Calculated properties

According to ωB97X-D3(BJ), the transition state of the gas-phase ligand exchange WH2Cp2 + AlI3 → WHCp2I + AlHI2 (singlet path) has a Al-H distance (forming bond) of 1.59 Å and a Al-H Mayer bond order (forming bond) of 0.69.